formula; case; method; remark; result
Ge(100)-(2×1), with one H on each dimer atom; etch step (*Ge)2(*GeH)Ge(OCH3) + HCl(g) → (*Ge)2GeCl(OCH3) + *GeH2 (HCl breaking the Ge-Ge dimer bond), 1.28 nm² cell; HSE06-D3(BJ)//r²SCAN+rVV10 with a ωB97M-V cluster correction; not checked against measurements; reaction energy from separated reactants to product -0.74 eV
bare bixbyite Y2O3(111); "etch step (*Cl)2(*O)2(*OH)3YCl → the surface without it + YCl3(g) (YCl3 leaving; once the site has reacted with 3 HCl), 1.94 nm² cell"; r²SCAN+rVV10; "not checked against measurements; it's only for a move to another site"; ΔE_r with products still adsorbed 1.70 eV
H loss from cyclo[CH2CH2CH2CH2CH2CH2]* to the surface, giving cyclo[CH2CH2CH2CH2CH2CH]* + H*, on Al/Ru-terminated RuAl(110); -; r²SCAN+rVV10//rev-vdW-DF2; "not checked against measurements; the slab's lower magnetic state isn't used"; reaction energy E_rxn, non-interacting separate adsorbates -0.10 eV
SiBrN(CH3)2* → N(CH3)2* + SiBr* on the Si-terminated HfSi(210) surface (b < c < a); -; r²SCAN+rVV10//rev-vdW-DF2; not checked against measurements; reaction energy E_rxn, non-interacting separate adsorbates 0.58 eV
the reaction CH3CCHC(CH2)O* → CH2CCHC(CH2)O* + H* on Ni/Si-terminated NiSi(010) (axes b < a < c); -; r²SCAN+rVV10//rev-vdW-DF2; not checked against measurements; reaction energy E_rxn, non-interacting separate adsorbates -0.01 eV
amorphous ZnSnO3; reaction Sn-O + H2O → Sn-OH + H-O of one molecule with one Sn-O bond, mean over 2 typical bonds; r²SCAN on r²SCAN+rVV10 geometries; "the same calculation in r2SCAN+rVV10 missed its lab check on reaction energies; a learned potential made the glass; the search is unsure in glasses with a metal; many such bonds gave no path; at some sites the attacked bond doesn't fully break"; energy of reaction from the separated gas molecule and glass, negative when energetically favored 1.15 eV
reaction AlH(CH3)2* → AlH(CH3)* + CH3* on Al/Ni-terminated NiAl(110) precovered with 5.3 CH3 per nm²; 0.94 nm² cell; RPBE//rev-vdW-DF2; this method puts whole depositions too far uphill; reaction energy E_rxn, non-interacting separate adsorbates 0.35 eV
HI(ad) → H(ad) + I(ad) on the Si-terminated tetragonal MoSi2(112) slab pre-dosed with 6.5 I per nm²; 1.24 nm² cell; RPBE//rev-vdW-DF2; "not checked against measurements; the surface itself rearranges; the layer rearranges into a lower form than its reference; the layer rearranges into a higher form than its reference, and a lower one may exist; the layer has a lower arrangement that the search missed"; reaction energy E_rxn, non-interacting separate adsorbates 0.26 eV
amorphous GeSe; reaction Ge-Ge + HCl → Ge-Cl + H-Ge of one molecule with one Ge-Ge bond, at one 2.59 Å bond picked for a low product, with the attacked Ge bonded to 2 Se and 1 Ge, and the leaving Ge to 3 Se and 1 Ge at angles of 107°, 116° and 122° to the bond; r²SCAN on r²SCAN+rVV10 geometries; "the same calculation in r2SCAN+rVV10 missed its lab check on reaction energies; a learned potential made the glass; the molecule splits at another bond first"; energy of reaction from the separated gas molecule and glass, negative when energetically favored -0.16 eV
reaction Rh(CH2CHCHCH2)(Cp)* + O* → Rh(CH2CHCHCH2)* + cyclo[CH(O)CHCHCHCH]* on Rh(100); -; RPBE//rev-vdW-DF2; "this method puts whole depositions too far uphill; an adsorbate's ring lies on the surface, and has nearly left its metal"; reaction energy E_rxn, non-interacting separate adsorbates -0.31 eV
amorphous SiO2 with 4.1 OH per nm²; "reaction O-H* + O-P(NMe2)2* → (O)2P(NMe2)* + HNMe2 (later ligand exchange; following O-H* + P(NMe2)3 → O-P(NMe2)2* + HNMe2; the grafted P is bonded to one O of the surface), 1.45 nm² cell"; HSE06-D3(BJ)//r²SCAN+rVV10 with a CCSD(T) cluster correction; "not checked against measurements; one patch of a glass that a learned potential made"; "energy of the separated products relative to the initial state 0.43 eV; ΔE_r to the adsorbed state, before desorption -0.45 eV; E_des of the gas-phase product 0.88 eV"
β-Si3N4(0001) with surface densities of 6.0 NH2/nm² and 6.0 NH/nm²; etch step (*N)2(*NH)Si(NH2) + HF(g) + MeOH(g) → (*N)2(*NH)SiF + CH3OH(g) + NH3(g) (HF replacing NH2, with MeOH as the proton's relay), 1.50 nm² cell; RPBE//r²SCAN+rVV10; not checked against measurements; "ΔE_rxn (separated reactants → separated products) -1.14 eV; reaction energy from the separated reactants to the adsorbed products, before desorption -1.07 eV; desorption energy (E_des) of both product molecules -0.07 eV"